Computed values

## CoSi (P213), Mo-for-Si substitution
r²SCAN results
relaxation volume (216-site supercell): 6.5 Å³
distance from the defect atom to the nearest Co atom: 2.40 Å
displacement of the Mo defect atom from the center of its site: 0.08 Å
Bader charge of the Mo defect atom: 0.76 e

## monoclinic ZrO2 (P21/c), pair made of a N-for-O substitution and a vacant O site, most stable geometry for each charge state
DD-r2SCAN results
remark: not checked against measurements
relaxation volume (charge 0): 1.0 Å³

## Al3Ta (I4/mmm), Ta on Al's site, site of multiplicity 4 and symmetry -4m2, D022 structure
r²SCAN results
relaxation volume (108-site supercell): 7.0 Å³
Bader charge of the antisite Ta atom: -0.34 e

## m-HfO2, Os-for-Hf substitution, most stable geometry for each charge state
r²SCAN results
remark: not checked against measurements
relaxation volume (charge +1, Fermi level at the valence band top): -1.6 Å³
relaxation volume (charge +1, Fermi level at the conduction band bottom): -0.7 Å³

## sinoite (Si2N2O), Cu-for-Si substitution, most stable geometry for each charge state
DD-r2SCAN results
remark: not checked against measurements
relaxation volume (charge -1, Fermi level at the valence band top): 8.1 Å³
relaxation volume (charge -1, Fermi level at the conduction band bottom): -2.0 Å³

## body-centered cubic Mo, substitutional Re dopant
RPBE results
remark: the same calculation in PBEsol missed its lab check
relaxation volume: -0.9 Å³
slope of the formation energy with tensile biaxial strain in the (110) plane: 16 meV/%
slope of the formation energy with tensile strain under uniaxial stress along [100]: 7 meV/%

## ZnGaInO4 (P2/m), Y-for-Ga substitution, chemically ordered cations, lowest-energy relaxed structure in each charge state
DD-r2SCAN results
remark: not checked against measurements
relaxation volume (charge 0): 13.5 Å³
slope of the formation energy with tensile biaxial strain in the (001) plane (charge 0): -79 meV/%
slope of the formation energy with tensile strain under uniaxial stress along [100] (charge 0): -5 meV/%

## Al2Cu (I4/mcm), O diffusing interstitially, rate-limiting transition state for 3D diffusion, O with 2 Al and 2 Cu neighbors
r²SCAN results
remark: rough, from a coarse k-mesh
relaxation volume: 10.1 Å³

## alpha-Al2O3, interstitial Co, most stable geometry for each charge state
r²SCAN results
remark: not checked against measurements
relaxation volume (charge +3, Fermi level at the valence band top): 13.0 Å³
relaxation volume (charge +3, Fermi level at the conduction band bottom): 36.8 Å³
slope of the formation energy with tensile biaxial strain in the (001) plane (charge +3, Fermi level at the valence band top): 87 meV/%
slope of the formation energy with tensile strain under uniaxial stress along [100] (charge +3, Fermi level at the valence band top): 31 meV/%

## β-Ga2O3, pair made of a F-for-O substitution and a N-for-O substitution, most stable geometry for each charge state
HSE06 results
remark: not checked against measurements
relaxation volume (charge 0): 4.4 Å³
slope of the formation energy with tensile biaxial strain in the (001) plane (charge 0): -77 meV/%
slope of the formation energy with tensile strain under uniaxial stress along [100] (charge 0): -22 meV/%

## fluorite-type CoSi2 (Fm-3m), Ga on Co's site
r²SCAN results
remark: not checked against measurements
relaxation volume: 9.5 Å³
slope of the formation energy with tensile biaxial strain in the (001) plane: -93 meV/%
slope of the formation energy with tensile strain under uniaxial stress along [100]: -29 meV/%

## LaAl2 (Fd-3m), La self-interstitial, with one Al atom displaced off-site
r²SCAN results
relaxation volume (192-site supercell): 59.6 Å³
distance from the defect atom to the nearest Al atom: 2.98 Å

## diamond-cubic Ge, pair made of the vacancy and interstitial O, most stable geometry for each charge state
HSE06 results
relaxation volume (charge -2, Fermi level at the valence band top): -8.0 Å³
relaxation volume (charge -2, Fermi level at the conduction band bottom): -24.4 Å³
slope of the formation energy with tensile biaxial strain in the (001) plane (charge -2, Fermi level at the valence band top, minimum over orientations): -4 meV/%
slope of the formation energy with tensile biaxial strain in the (001) plane (charge -2, Fermi level at the valence band top, maximum over orientations): 149 meV/%
slope of the formation energy with tensile strain under uniaxial stress along [110] (charge -2, Fermi level at the valence band top, minimum over orientations): -4 meV/%
slope of the formation energy with tensile strain under uniaxial stress along [110] (charge -2, Fermi level at the valence band top, maximum over orientations): 149 meV/%

## BN (F-43m), Fe on B's site, in its lowest form at each charge
HSE06 results
remark: not checked against measurements
relaxation volume (charge -1, Fermi level at the valence band top): 10.7 Å³
relaxation volume (charge -1, Fermi level at the conduction band bottom): 10.2 Å³
slope of the formation energy with tensile biaxial strain in the (001) plane (charge -1, Fermi level at the valence band top): -421 meV/%
slope of the formation energy with tensile strain under uniaxial stress along [110] (charge -1, Fermi level at the valence band top): -213 meV/%

## beta-Si3N4 (P63/m), pair made of a B-for-Si substitution and an O-for-N substitution, most stable geometry for each charge state
DD-r2SCAN results
remark: not checked against measurements
relaxation volume (charge 0): -4.3 Å³
slope of the formation energy with tensile biaxial strain in the (001) plane (charge 0): 18 meV/%
slope of the formation energy with tensile strain under uniaxial stress along [100] (charge 0, minimum over orientations): -46 meV/%
slope of the formation energy with tensile strain under uniaxial stress along [100] (charge 0, maximum over orientations): 80 meV/%

## α-quartz SiO2 (P3221), Cd-for-Si substitution, most stable geometry for each charge state
HSE06 results
remark: a doubtful state; depends on the cell's size; not checked against measurements
relaxation volume (charge 0): -9.3 Å³
slope of the formation energy with tensile biaxial strain in the (001) plane (charge 0): 85 meV/%
slope of the formation energy with tensile strain under uniaxial stress along [100] (charge 0, minimum over orientations): -78 meV/%
slope of the formation energy with tensile strain under uniaxial stress along [100] (charge 0, maximum over orientations): 197 meV/%